Calculated properties

Bi-for-N substitution in a suspended h-BN monolayer
functional: r2SCAN+rVV10
remark: depends on the cell's size; a lower bound, as the guest's own compounds aren't counted; not checked against measurements
B-rich formation energy for charge state q = 0, with bismuth supplied from solid Bi: 4.46 eV
N-rich formation energy for charge state q = 0, with bismuth supplied from solid Bi: 7.14 eV

vacancy on an inner site of N in free-standing monolayer MoSi2N4
functional: HSE06
remark: not checked against measurements
zero-charge defect formation energy, N2 gas reservoir: 4.11 eV